DFT results

Q: What does r2SCAN give for Al4Hf2C5 (space group R-3m)?
A: The calculated band gap is 0.00 eV.